Computed values

At the r2SCAN+rVV10 level, Pd3Bi2S2 (I213) shows a magnetic moment of 0.00 μB per atom.

According to r2SCAN+rVV10, Sn<sub>2</sub>Te<sub>5</sub> (C2/m) has a magnetic moment of 0.00 μB per atom.

At the DFT-PBEsol level, Sr2Ag6In (P-3m1) shows a magnetic moment of 0.00 μB per atom.

At the r2SCAN+rVV10 level, BaAs<sub>2</sub>S<sub>4</sub> (P2<sub>1</sub>/c) shows a magnetic moment of 0.00 μB per atom.

At the DFT (LDA) level, BiZr (Cmcm) shows a magnetic moment of 0.00 μB per atom.

According to r2SCAN+rVV10, IrOsHf<sub>2</sub> (Fm-3m) has a magnetic moment of 0.13 μB per atom.

At the hybrid DFT (HSE06) level, CaAg2Te2 (P-3m1) shows a magnetic moment of 0.00 μB per atom.

At the DFT-PBEsol level, chalcopyrite AgGaS2 (I-42d) shows a magnetic moment of 0.00 μB per atom.

According to DFT (r2SCAN), NiZr<sub>4</sub>P (P4/nbm) has a magnetic moment of 0.00 μB per atom.

At the r2SCAN0 level, Hf<sub>4</sub>BeSr<sub>23</sub>O<sub>32</sub> (Cm) shows a magnetic moment of 0.00 μB per atom.

According to DFT (r2SCAN), Ca4Ni2CuC5 (C2/m) has a magnetic moment of 0.00 μB per atom.

According to r2SCAN+rVV10, Sc<sub>2</sub>GeSe (R-3m) has a magnetic moment of 0.00 μB per atom.

At the DFT (r2SCAN) level, Al<sub>3</sub>CuMn<sub>2</sub> (Cmmm) (remark: the magnetic order is undecided) shows a magnetic moment of 0.00 μB per atom.

At the r2SCAN+rVV10 level, ordered AlSb<sub>0.125</sub>As<sub>0.875</sub> (F-43m) shows a magnetic moment of 0.00 μB per atom.

At the r2SCAN+U level, W<sub>2</sub>VYO<sub>8</sub> (P2/c) shows a magnetic moment of 0.33 μB per atom.

At the rev-vdW-DF2 level, ScHI<sub>2</sub> (P6<sub>3</sub>/mmc) shows a magnetic moment of 0.00 μB per atom.